Relaxed structures from a DFT study of Ga on Si's site near the interface of Si3N4 on the polar faces of Al0.25Ga0.75N

They can include metastable forms and reference structures, such as a clean host or a free molecule. Learned potentials proposed many of the starting structures, and made any amorphous part.

A periodic cell (Al20Ga56H21N146Si49, net moment 1 μB), relaxed in HSE06:
292
Lattice="11.4786 0 0 -0.4415 11.4701 0 -0.3003 -0.2072 23.7841" pbc="T T T"
H 7.309 10.295 0.044
N 10.194 1.174 0.483
N 0.049 6.607 0.555
N 9.185 4.386 0.687
N 4.284 11.102 0.725
N 7.003 1.96 0.776
N 3.851 2.667 0.754
N 0.763 3.485 0.84
N 6.11 5.016 0.78
N 2.126 8.886 0.839
N 10.563 9.663 0.83
N 1.628 0.396 0.942
N 3.116 5.791 0.944
N 8.312 7.362 0.925
N 5.248 8.034 0.929
N 7.479 10.409 1.028
Ga 8.746 2.485 1.255
Ga 10.147 7.842 1.346
Al 9.257 10.953 1.339
Ga 6.54 0.265 1.423
Ga 3.349 0.893 1.424
Al 0.404 1.655 1.366
Ga 5.69 3.169 1.375
Ga 2.606 4.067 1.417
Ga 10.968 4.846 1.399
Ga 1.804 7.032 1.38
Al 0.838 10.173 1.425
Ga 7.852 5.562 1.454
Al 4.773 6.257 1.459
Ga 3.905 9.34 1.474
Ga 6.994 8.619 1.56
N 9.232 10.936 3.246
N 0.359 1.751 3.272
N 8.793 2.516 3.252
N 5.664 3.322 3.334
N 10.972 4.844 3.306
N 10.106 7.841 3.299
N 0.862 10.074 3.328
N 6.525 0.207 3.362
N 3.493 0.959 3.365
N 2.586 4.051 3.371
N 7.834 5.55 3.371
N 4.83 6.332 3.373
N 1.74 7.112 3.365
N 3.901 9.332 3.399
N 6.953 8.615 3.46
Ga 1.69 0.446 3.916
Ga 10.099 1.244 3.947
Ga 6.996 2.017 3.924
Al 3.046 5.826 3.913
Ga 10.55 9.647 3.942
Ga 3.908 2.758 3.976
Ga 0.816 3.521 3.953
Ga 9.21 4.289 3.953
Al 6.093 5.058 3.971
Ga -0.027 6.609 3.993
Ga 8.335 7.346 3.988
Al 5.216 8.088 4.011
Al 2.146 8.857 3.991
Ga 7.454 10.439 3.976
Ga 4.342 11.15 4.03
N 2.999 5.86 5.835
N 1.696 0.474 5.879
N 10.095 1.244 5.892
N 6.985 1.975 5.887
N 3.896 2.768 5.911
N 0.779 3.564 5.902
N 9.255 4.319 5.896
N 6.11 5.064 5.854
N -0.031 6.577 5.939
N 8.335 7.383 5.918
N 5.193 8.155 5.887
N 2.169 8.868 5.889
N 10.535 9.665 5.887
N 7.421 10.475 5.922
N 4.368 11.148 5.975
Al 6.545 0.235 6.531
Ga 0.39 1.759 6.542
Ga 8.757 2.519 6.505
Ga 5.667 3.278 6.525
Ga 2.573 4.069 6.513
Al 10.987 4.819 6.52
Ga 7.879 5.581 6.498
Ga 4.772 6.348 6.507
Al 1.724 7.113 6.488
Ga 10.112 7.889 6.544
Ga 6.975 8.666 6.513
Al 3.895 9.386 6.526
Ga 0.835 10.161 6.543
Ga 9.209 10.935 6.55
Ga 3.453 0.986 6.556
N 6.53 0.253 8.43
N 8.745 2.538 8.436
N 10.992 4.819 8.412
N 7.837 5.598 8.43
N 1.721 7.13 8.375
N 3.919 9.366 8.415
N 3.418 1.036 8.506
N 0.421 1.737 8.499
N 5.628 3.323 8.471
N 2.615 4.043 8.464
N 4.822 6.372 8.46
N 10.099 7.936 8.484
N 6.947 8.668 8.46
N 0.844 10.216 8.507
N 9.207 10.947 8.5
Ga 9.198 4.337 9.024
Al 6.102 5.082 9.019
Ga -0.038 6.63 9.03
Ga 8.308 7.402 9.041
Al 5.224 8.142 9.042
Al 1.712 0.485 9.148
Ga 10.091 1.286 9.079
Ga 6.97 2.04 9.095
Al 3.898 2.793 9.1
Ga 0.851 3.549 9.12
Ga 3.021 5.849 9.079
Ga 2.151 8.89 9.114
Ga 7.415 10.457 9.097
Ga 4.301 11.177 9.063
Ga 10.562 9.72 9.187
N 9.19 4.342 10.948
N 6.12 5.093 10.877
N 5.229 8.18 10.946
N 10.078 1.373 11.001
N 3.898 2.806 10.984
N 2.97 5.891 11.015
N -0.018 6.676 10.953
N 8.327 7.447 10.972
N 4.24 11.11 10.993
N 1.659 0.482 11.051
N 7.019 2.034 11.053
N 0.829 3.543 11.106
N 2.173 8.85 11.085
N 7.415 10.492 11.073
N 10.556 9.782 11.196
Ga 10.969 4.893 11.518
Ga 7.842 5.643 11.542
Ga 4.789 6.347 11.521
Ga 6.402 0.26 11.615
Al 0.359 1.758 11.617
Al 8.766 2.606 11.578
Ga 5.66 3.326 11.645
Ga 10.11 7.934 11.629
Ga 6.994 8.689 11.584
Al 3.912 9.345 11.617
Ga 3.437 1.025 11.715
Al 1.678 7.105 11.678
Ga 9.171 11.106 11.685
Ga 2.62 4.098 11.775
Ga 0.93 10.165 11.863
H 0.26 1.554 13.196
H 3.503 1.054 13.281
N 8.886 2.932 13.407
N 10.793 5.184 13.446
N 8.063 5.76 13.441
N 4.954 6.292 13.404
N 6.062 -0.062 13.459
N 5.649 3.537 13.534
N 10.029 7.797 13.519
N 9.159 0.115 13.602
N 2.963 4.358 13.642
N 1.41 7.162 13.554
N 3.992 8.821 13.58
N 7.022 8.402 13.661
H 6.605 3.741 13.806
H -0.026 4.506 13.862
Si 9.132 4.553 13.917
N 1.491 9.842 13.852
H 4.17 9.756 13.974
Si 4.594 4.776 14.114
Si -0.178 6.807 14.133
Si 8.48 7.306 14.065
Si 5.349 7.731 14.109
H 9.371 11.016 14.18
Si 7.109 11.075 14.215
H 0.481 2.65 14.308
Si 2.338 8.384 14.342
Si 8.883 1.666 14.552
N 7.25 9.48 14.662
Si 5.641 1.052 14.783
N 0.589 3.407 14.994
Si 2.224 3.905 15.097
Si 0.832 10.593 15.163
N 7.425 1.01 15.252
N 1.464 0.788 15.461
N 9.229 4.335 15.587
N 10.598 10.644 15.56
N 3.382 2.697 15.671
N 10.11 1.86 15.772
N 8.559 7.408 15.751
N 5.515 7.731 15.768
N 4.708 4.872 15.864
N -0.275 6.737 15.898
Si 10.646 3.474 16.004
N 4.526 0.306 16.128
N 2.751 8.086 16.056
Si -0.152 0.788 16.187
Si 2.95 1.193 16.221
H 9.054 5.152 16.153
N 1.995 5.202 16.296
Ga 7.146 8.469 16.29
H 6.668 2.218 16.689
Si 4.631 3.344 16.671
Si 9.873 7.448 16.766
Si 4.303 7.957 16.835
N 1.185 9.993 16.812
Si 3.51 5.36 17.033
Si 0.544 5.685 17.038
Si -0.472 10.157 17.166
N 5.972 2.547 17.361
N 11.084 4.164 17.483
Si 2.356 9.065 17.509
Si 4.673 11.044 17.632
H 6.838 6.054 17.696
N 4.092 9.454 17.704
N 2.427 1.467 17.824
N 10.23 8.856 17.812
N 11.235 0.257 17.905
N 6.885 0.088 18.021
N 3.643 3.952 18.011
N 9.459 6.354 17.998
N 4.048 6.66 17.989
N 7.061 8.792 18.107
H 1.755 0.8 18.177
H 8.909 2.089 18.269
N 0.619 6.673 18.481
Si 7.962 5.961 18.643
Si 6.111 1.527 18.778
Si 2.634 2.83 18.787
Si 7.296 10.336 18.821
Si 10.069 3.85 18.92
N 9.614 2.166 19.001
N 4.787 0.412 19.135
N 8.354 4.398 19.204
N 2.013 8.754 19.246
Si 10.306 0.64 19.332
Si 10.586 6.462 19.272
Si 10.079 9.25 19.52
N 8.909 10.615 19.463
Si 6.496 8.067 19.575
Si 4.244 6.139 19.669
N 1.191 3.006 19.789
Si 1.592 7.176 19.841
N 5.438 4.889 20.046
N 10.905 4.933 19.98
N 7.518 6.822 20.104
N 3.588 2.487 20.161
N 6.364 2.518 20.154
N 2.55 5.757 20.156
N 4.912 7.698 20.241
N 9.927 7.727 20.214
N 6.438 9.722 20.249
N 2.162 0.267 20.337
Si 7.104 4.084 20.301
Si 3.779 0.832 20.425
Si 1.689 10.02 20.411
Si 1.081 4.593 20.505
N -0.05 9.862 20.484
Si 4.879 3.378 20.622
Si 1.128 1.566 20.878
N 10.976 0.9 21.016
Si 4.778 9.226 20.999
H -0.407 10.677 20.992
Si 8.704 7.321 21.329
N 0.715 7.304 21.449
H 0.172 8.166 21.38
N 3.202 9.825 21.469
Si 7.249 10.042 21.794
N 7.366 4.287 22.038
N 8.337 0.228 22.066
N 4.186 0.905 22.131
N 0.765 4.777 22.217
N 9.548 5.992 22.241
N 8.186 8.696 22.153
N 4.583 3.613 22.295
Si 9.802 1.213 22.403
N 1.678 2.241 22.374
N 10.108 2.987 22.396
H 5.515 6.116 22.406
N 5.527 9.957 22.42
H 7.564 0.764 22.477
Si -0.166 6.192 22.532
Si 8.971 4.365 22.7
Si 3.463 2.363 22.8
Si 5.801 4.727 22.818
Si 4.077 10.84 22.766
Si 0.376 3.285 22.906
H 1.872 8.654 23.604
H 10.218 9.444 23.592
H 7.957 7.312 23.7
H 5.005 7.875 23.698

A periodic cell (Al20Ga56H21N146Si49, net moment 1 μB), relaxed in HSE06:
292
Lattice="11.4786 0 0 -0.4415 11.4701 0 -0.3003 -0.2072 23.7841" pbc="T T T"
H 7.247 10.329 0.04
N 10.203 1.208 0.484
N 0.047 6.636 0.542
N 9.177 4.411 0.684
N 6.994 1.984 0.806
N 3.835 2.723 0.835
N 0.756 3.527 0.842
N 6.091 5.03 0.763
N 2.126 8.906 0.847
N 10.564 9.687 0.829
N 4.297 11.089 0.791
N 8.307 7.377 0.924
N 5.245 8.049 0.918
N 1.637 0.423 0.961
N 3.103 5.813 0.965
N 7.467 10.427 1.019
Ga 8.746 2.502 1.247
Ga 10.143 7.862 1.333
Al 9.251 10.974 1.318
Ga 6.534 0.283 1.435
Ga 3.36 0.904 1.443
Al 0.407 1.684 1.362
Ga 5.69 3.197 1.398
Ga 10.956 4.877 1.396
Ga 7.836 5.577 1.44
Ga 1.792 7.057 1.377
Al 0.84 10.195 1.423
Ga 2.582 4.101 1.458
Al 4.768 6.273 1.452
Ga 6.989 8.634 1.549
Ga 3.902 9.335 1.501
N 9.229 10.94 3.236
N 0.36 1.76 3.276
N 8.794 2.518 3.255
N 10.967 4.849 3.308
N 10.105 7.844 3.293
N 0.863 10.08 3.33
N 6.527 0.21 3.38
N 3.494 0.961 3.388
N 5.664 3.325 3.357
N 2.578 4.059 3.405
N 7.829 5.55 3.364
N 4.83 6.333 3.373
N 1.736 7.117 3.372
N 3.899 9.325 3.425
N 6.951 8.616 3.456
Ga 1.687 0.45 3.916
Ga 10.1 1.245 3.94
Ga 7 2.018 3.928
Ga 9.206 4.289 3.947
Al 3.045 5.833 3.916
Ga 10.548 9.65 3.928
Ga 3.906 2.76 3.988
Ga 0.806 3.524 3.963
Al 6.091 5.059 3.972
Ga -0.03 6.611 3.989
Ga 8.334 7.344 3.974
Al 5.218 8.081 4.013
Al 2.14 8.858 3.997
Ga 7.455 10.438 3.969
Ga 4.344 11.147 4.037
N 3.003 5.844 5.843
N 1.696 0.463 5.89
N 10.1 1.228 5.893
N 6.99 1.959 5.899
N 3.897 2.752 5.928
N 0.778 3.544 5.917
N 9.255 4.3 5.896
N 6.11 5.043 5.856
N -0.028 6.559 5.938
N 8.339 7.361 5.909
N 5.195 8.13 5.891
N 2.166 8.854 5.897
N 10.538 9.653 5.879
N 7.425 10.456 5.92
N 4.369 11.131 5.987
Al 6.55 0.214 6.527
Ga 8.765 2.498 6.506
Ga 5.671 3.259 6.526
Ga 2.572 4.053 6.516
Al 10.986 4.801 6.515
Ga 7.878 5.558 6.49
Ga 4.777 6.321 6.509
Al 1.726 7.094 6.482
Ga 10.117 7.874 6.526
Ga 6.979 8.644 6.497
Al 3.897 9.364 6.519
Ga 0.834 10.149 6.543
Ga 9.214 10.917 6.538
Ga 3.453 0.967 6.56
Ga 0.388 1.738 6.554
N 6.539 0.213 8.432
N 8.76 2.498 8.447
N 10.997 4.786 8.409
N 7.833 5.55 8.423
N 1.732 7.094 8.37
N 6.949 8.624 8.44
N 3.924 9.326 8.409
N 3.424 1.002 8.523
N 0.421 1.698 8.526
N 5.634 3.281 8.483
N 2.615 4.007 8.476
N 4.831 6.314 8.467
N 10.111 7.909 8.466
N 0.849 10.193 8.516
N 9.214 10.913 8.489
Ga 9.205 4.306 9.016
Al 6.111 5.03 9.036
Ga -0.033 6.598 9.01
Ga 8.318 7.358 9.004
Al 5.227 8.088 9.021
Ga 4.309 11.131 9.049
Ga 10.091 1.234 9.101
Ga 6.984 1.998 9.081
Al 3.901 2.759 9.095
Ga 0.848 3.515 9.124
Ga 3.025 5.814 9.079
Ga 2.153 8.855 9.1
Ga 7.43 10.404 9.074
Al 1.72 0.453 9.167
Ga 10.563 9.691 9.18
N 9.204 4.303 10.936
N 6.135 4.994 10.924
N -0.007 6.631 10.929
N 8.349 7.378 10.908
N 5.216 8.084 10.909
N 10.072 1.291 11.046
N 3.906 2.765 10.999
N 2.97 5.838 11.024
N 7.431 10.406 11.039
N 4.259 11.044 10.992
N 1.696 0.454 11.101
N 7.039 1.974 11.053
N 0.826 3.494 11.119
N 2.172 8.806 11.064
N 10.56 9.753 11.195
Ga 10.973 4.861 11.515
Ga 4.79 6.264 11.535
Ga 6.463 0.161 11.56
Al 0.355 1.712 11.644
Al 8.788 2.574 11.566
Ga 5.676 3.232 11.62
Ga 7.869 5.612 11.556
Ga 10.112 7.888 11.579
Ga 6.993 8.587 11.562
Al 3.919 9.257 11.586
Ga 3.489 0.97 11.683
Al 1.674 7.068 11.663
Ga 9.135 11.02 11.733
Ga 2.606 4.062 11.779
Ga 0.939 10.111 11.866
H 0.23 1.522 13.222
H 3.818 1.164 13.298
N 6.058 0.005 13.394
N 8.932 2.941 13.373
N 10.805 5.181 13.441
N 5.016 6.098 13.425
N 8.083 5.755 13.455
N 1.4 7.146 13.531
N 10.018 7.789 13.456
N 6.989 8.278 13.452
N 4.026 8.69 13.52
N 5.563 3.137 13.713
N 2.953 4.277 13.656
N 9.002 0.008 13.801
N 1.543 9.833 13.817
H 6.535 3.366 13.944
H -0.015 4.514 13.866
Si 9.154 4.562 13.913
H 4.237 9.616 13.921
Si 8.424 7.386 13.988
Si 5.469 7.622 14.006
Si -0.2 6.821 14.105
Si 4.558 4.657 14.202
H 0.454 2.653 14.316
Si 2.361 8.348 14.309
Si 5.506 1.336 14.408
H 9.289 10.975 14.359
Si 6.923 11.233 14.43
Si 8.829 1.734 14.562
N 0.559 3.394 15.018
N 7.225 1.387 15.111
Si 2.181 3.908 15.126
Si 0.866 10.608 15.112
N 1.492 0.814 15.373
N 10.64 10.661 15.534
N 9.208 4.332 15.583
N 3.37 2.735 15.698
N 5.565 7.677 15.69
N 8.592 7.711 15.661
N 4.598 0.457 15.759
N 10.08 1.855 15.764
N 6.485 10.242 15.767
N 4.723 4.821 15.939
N -0.317 6.764 15.866
Si 10.614 3.475 16.027
N 2.749 8.064 16.012
Si -0.126 0.817 16.139
Si 2.982 1.187 16.143
H 9.028 5.134 16.171
N 1.979 5.24 16.267
Ga 7.107 8.482 16.352
Si 9.863 7.536 16.738
Si 4.319 7.945 16.735
Si 4.543 3.328 16.827
N 1.252 10.05 16.756
Si 5.167 10.873 16.801
H 6.412 2.017 16.905
Si 0.526 5.738 17.016
Si 3.474 5.386 17.062
Si -0.4 10.207 17.154
N 4.188 9.578 17.396
N 11.079 4.209 17.474
Si 2.457 9.164 17.451
N 5.689 2.324 17.559
H 6.827 6.076 17.732
N 2.564 1.367 17.788
N 10.296 8.905 17.79
N -0.174 0.325 17.861
N 6.811 0.068 18.027
N 9.43 6.424 17.965
N 4.056 6.711 17.953
N 3.527 3.995 18.059
H 1.987 0.643 18.188
N 7.135 8.751 18.16
N 0.62 6.742 18.449
H 8.716 2.171 18.607
Si 7.952 6.023 18.68
Si 2.688 2.733 18.8
Si 7.354 10.337 18.789
Si 10.067 3.904 18.912
Si 5.892 1.284 19.013
N 9.65 2.224 18.998
N 8.366 4.445 19.21
Si 10.587 6.516 19.246
N 2.096 8.85 19.194
Si 10.354 0.693 19.291
N 8.971 10.683 19.377
Si 10.098 9.297 19.488
Si 4.281 6.293 19.682
Si 6.519 8.129 19.653
N 4.988 -0.069 19.828
N 1.329 3.039 19.84
Si 1.611 7.267 19.797
N 10.949 4.979 19.945
N 3.847 2.278 19.96
N 5.429 4.911 20.032
N 2.574 5.864 20.136
N 6.412 2.494 20.212
N 7.504 6.841 20.165
N 9.904 7.776 20.187
N 4.896 7.925 20.164
N 6.622 9.778 20.247
Si 7.113 4.071 20.298
N 2.14 0.326 20.364
N -0.032 9.898 20.439
Si 1.711 10.069 20.431
Si 1.142 4.664 20.48
Si 4.906 3.369 20.608
Si 3.775 0.727 20.665
Si 4.789 9.742 20.692
Si 1.133 1.606 20.914
N 10.993 0.945 21.01
H -0.393 10.706 20.958
Si 8.708 7.375 21.347
N 0.704 7.365 21.409
H 0.154 8.221 21.353
N 3.136 9.902 21.532
Si 7.266 10.099 21.821
N 7.353 4.319 22.041
N 8.378 0.285 22.05
N 0.787 4.831 22.194
N 9.558 6.028 22.229
N 8.213 8.746 22.206
N 4.067 0.947 22.341
N 4.511 3.643 22.263
N 5.522 10.148 22.31
H 7.576 0.838 22.37
Si 9.818 1.261 22.39
N 1.671 2.3 22.403
N 10.115 3.039 22.394
H 5.467 6.14 22.394
Si -0.157 6.239 22.503
Si 8.963 4.406 22.695
Si 5.767 4.751 22.79
Si 4.043 10.837 22.828
Si 3.423 2.419 22.9
Si 0.374 3.353 22.903
H 1.896 8.686 23.612
H 10.212 9.46 23.591
H 7.952 7.343 23.7
H 4.976 7.9 23.683

A periodic cell (Al20Ga55H21N146Si50), relaxed in r2SCAN:
292
Lattice="11.4786 0 0 -0.4415 11.4701 0 -0.3003 -0.2072 23.7841" pbc="T T T"
H 7.33 10.264 0.013
N 10.195 1.173 0.464
N 0.053 6.608 0.555
N 7.005 1.957 0.75
N 3.854 2.657 0.748
N 9.19 4.386 0.683
N 4.288 11.103 0.695
N 0.766 3.484 0.829
N 6.109 5.011 0.79
N 2.131 8.876 0.825
N 10.565 9.655 0.814
N 1.631 0.388 0.92
N 3.119 5.78 0.927
N 8.311 7.351 0.918
N 5.25 8.028 0.914
N 7.481 10.399 1.001
Ga 8.749 2.477 1.242
Al 0.406 1.649 1.349
Ga 10.148 7.835 1.339
Al 9.258 10.946 1.319
Ga 6.545 0.257 1.398
Ga 3.35 0.882 1.414
Ga 5.692 3.156 1.374
Ga 2.609 4.058 1.414
Ga 10.972 4.842 1.401
Ga 1.81 7.022 1.376
Al 0.842 10.164 1.407
Ga 7.855 5.552 1.46
Al 4.773 6.252 1.458
Ga 6.996 8.614 1.548
Ga 3.91 9.34 1.455
N 8.794 2.497 3.245
N 9.234 10.921 3.231
N 6.529 0.189 3.345
N 0.363 1.732 3.262
N 5.667 3.299 3.334
N 10.976 4.824 3.308
N 10.109 7.825 3.292
N 0.866 10.058 3.314
N 3.494 0.938 3.359
N 2.592 4.031 3.371
N 7.836 5.53 3.375
N 4.83 6.313 3.371
N 1.747 7.093 3.364
N 3.905 9.315 3.386
N 6.955 8.597 3.451
Ga 1.692 0.427 3.918
Ga 10.103 1.225 3.944
Ga 7 1.994 3.926
Al 3.05 5.804 3.919
Ga 10.553 9.634 3.932
Ga 3.911 2.733 3.981
Ga 0.821 3.497 3.955
Ga 9.212 4.266 3.955
Al 6.093 5.035 3.969
Ga -0.024 6.591 3.989
Ga 8.338 7.327 3.985
Al 5.218 8.068 4.007
Al 2.148 8.842 3.985
Ga 7.458 10.421 3.967
Ga 4.348 11.132 4.023
N 3.002 5.827 5.842
N 1.701 0.447 5.886
N 10.099 1.215 5.893
N 6.989 1.943 5.893
N 3.901 2.735 5.922
N 0.784 3.532 5.908
N 9.258 4.285 5.901
N 6.109 5.025 5.853
N -0.025 6.547 5.935
N 8.338 7.349 5.915
N 5.191 8.122 5.887
N 2.172 8.841 5.887
N 10.539 9.641 5.879
N 7.423 10.448 5.915
N 4.374 11.119 5.973
Al 6.549 0.203 6.538
Ga 8.76 2.484 6.519
Ga 5.674 3.243 6.541
Ga 2.577 4.036 6.526
Al 10.99 4.79 6.519
Ga 7.875 5.544 6.498
Ga 4.779 6.308 6.515
Al 1.728 7.084 6.488
Ga 10.118 7.863 6.534
Ga 6.978 8.637 6.509
Al 3.897 9.36 6.529
Ga 0.835 10.132 6.55
Ga 9.211 10.904 6.55
Ga 3.461 0.95 6.57
Ga 0.39 1.727 6.555
N 6.535 0.21 8.44
N 10.997 4.785 8.411
N 7.825 5.546 8.43
N 1.73 7.092 8.376
N 6.947 8.626 8.45
N 3.924 9.332 8.419
N 3.428 0.991 8.531
N 0.421 1.694 8.519
N 8.75 2.491 8.459
N 5.635 3.27 8.498
N 2.619 3.997 8.484
N 4.832 6.309 8.471
N 10.11 7.905 8.47
N 0.845 10.184 8.518
N 9.207 10.907 8.499
Ga 9.202 4.304 9.024
Ga -0.035 6.599 9.029
Ga 8.317 7.355 9.013
Al 5.224 8.088 9.031
Ga 10.091 1.23 9.11
Ga 6.977 1.981 9.126
Al 3.903 2.746 9.118
Ga 0.845 3.511 9.13
Al 6.107 5.021 9.057
Ga 3.025 5.811 9.089
Ga 2.154 8.854 9.116
Ga 7.42 10.41 9.112
Ga 4.319 11.132 9.101
Al 1.719 0.446 9.168
Ga 10.557 9.689 9.2
N 9.196 4.311 10.94
N 6.122 4.99 10.949
N 8.346 7.378 10.916
N 5.21 8.092 10.912
N 10.075 1.302 11.043
N 3.904 2.756 11.016
N 2.967 5.846 11.032
N -0.015 6.647 10.95
N 4.271 11.054 11.047
N 1.68 0.45 11.083
N 7.034 1.962 11.106
N 0.82 3.497 11.124
N 2.175 8.81 11.082
N 7.415 10.42 11.075
N 10.55 9.758 11.216
Ga 10.967 4.869 11.52
Al 0.354 1.709 11.649
Al 8.792 2.579 11.579
Ga 7.858 5.614 11.573
Ga 4.789 6.281 11.553
Ga 10.093 7.903 11.614
Ga 6.988 8.592 11.568
Al 3.925 9.267 11.612
Ga 6.453 0.155 11.711
Ga 3.457 0.965 11.742
Ga 5.667 3.218 11.672
Al 1.671 7.074 11.681
Ga 2.605 4.06 11.772
Ga 9.121 11.046 11.776
Ga 0.935 10.123 11.871
H 0.255 1.521 13.23
H 3.607 1.085 13.313
N 8.969 2.962 13.373
N 10.804 5.211 13.445
N 5.003 6.147 13.447
N 6.984 8.255 13.437
N 8.071 5.753 13.476
N 9.983 7.812 13.508
N 6.072 -0.036 13.574
N 2.947 4.307 13.641
N 1.399 7.171 13.556
N 4.052 8.719 13.552
N 9.036 0.077 13.752
N 5.563 3.149 13.771
N 1.574 9.853 13.831
H -0.009 4.54 13.861
Si 9.158 4.573 13.923
H 4.272 9.656 13.936
H 6.538 3.397 13.978
Si 8.383 7.386 14.012
Si 5.486 7.658 14.046
Si -0.211 6.847 14.117
Si 4.552 4.692 14.188
H 0.461 2.663 14.299
Si 2.389 8.369 14.316
H 9.315 11.032 14.305
Si 8.852 1.744 14.546
Si 5.641 1.304 14.617
Si 7.027 11.175 14.596
N 0.561 3.41 15
Si 2.173 3.945 15.105
Si 0.895 10.619 15.129
N 7.298 1.429 15.188
N 1.501 0.822 15.418
N 10.66 10.649 15.514
N 9.215 4.334 15.593
N 3.382 2.809 15.712
N 8.44 7.689 15.735
N 10.094 1.855 15.773
N 5.675 7.796 15.751
N 4.692 4.94 15.904
N -0.37 6.785 15.874
N 7.098 10.198 15.869
N 4.596 0.545 16.011
Si 10.624 3.468 16.021
N 2.828 8.081 16.019
Si -0.137 0.798 16.143
Si 2.959 1.281 16.192
H 9.036 5.13 16.189
N 1.938 5.283 16.245
Si 7.104 8.627 16.287
H 6.623 2.373 16.733
Si 9.794 7.538 16.737
Si 4.583 3.456 16.794
Si 4.393 8.019 16.783
N 1.238 10.007 16.777
Si 3.442 5.477 17.009
Si 0.486 5.742 17.01
Si -0.427 10.172 17.129
N 5.937 2.671 17.445
N 11.07 4.198 17.479
Si 2.429 9.105 17.474
Si 4.791 11.156 17.487
N 4.155 9.566 17.567
H 6.807 6.029 17.681
N 2.411 1.542 17.79
N 10.251 8.891 17.787
N -0.215 0.273 17.867
N 9.407 6.403 17.947
N 3.538 4.089 18.041
N 4.059 6.744 17.963
N 7.037 8.73 18.035
N 6.944 0.219 18.051
H 1.773 0.847 18.154
H 8.879 2.101 18.271
N 0.595 6.719 18.456
Si 7.933 5.966 18.625
Si 7.313 10.352 18.704
Si 6.116 1.579 18.816
Si 2.591 2.892 18.785
Si 10.061 3.861 18.921
N 9.613 2.176 18.977
N 4.776 0.45 19.052
N 8.347 4.412 19.2
Si 10.554 6.495 19.227
N 2.06 8.788 19.205
Si 10.308 0.646 19.286
N 8.913 10.621 19.41
Si 10.086 9.274 19.492
Si 4.236 6.17 19.643
Si 6.495 8.074 19.553
N 1.164 3.035 19.794
Si 1.581 7.221 19.817
N 5.429 4.915 20.026
N 10.885 4.975 19.958
N 3.596 2.526 20.111
N 2.537 5.807 20.137
N 7.512 6.832 20.093
N 6.362 2.541 20.21
N 4.91 7.724 20.218
N 9.914 7.752 20.181
N 6.461 9.741 20.17
N 2.166 0.299 20.296
Si 7.101 4.107 20.31
Si 3.788 0.865 20.359
N -0.035 9.877 20.446
Si 1.705 10.05 20.374
Si 1.06 4.632 20.492
Si 4.868 3.415 20.626
Si 1.12 1.576 20.865
N 10.973 0.906 20.987
Si 4.778 9.26 20.951
H -0.396 10.687 20.966
Si 8.702 7.348 21.313
N 0.712 7.345 21.445
H 0.169 8.208 21.39
N 3.198 9.839 21.444
Si 7.253 10.08 21.73
N 8.332 0.264 22.017
N 7.361 4.323 22.046
N 4.186 0.928 22.086
N 8.188 8.736 22.123
N 0.76 4.801 22.205
N 9.548 6.022 22.236
N 4.561 3.645 22.296
H 7.553 0.796 22.43
Si 9.797 1.23 22.371
N 1.678 2.252 22.36
N 10.109 3.008 22.373
H 5.502 6.134 22.42
N 5.537 10.001 22.359
Si -0.163 6.222 22.528
Si 8.971 4.388 22.696
Si 4.079 10.863 22.729
Si 3.462 2.369 22.793
Si 5.793 4.745 22.83
Si 0.38 3.303 22.893
H 1.878 8.634 23.587
H 10.217 9.431 23.574
H 7.952 7.28 23.69
H 5.005 7.86 23.68
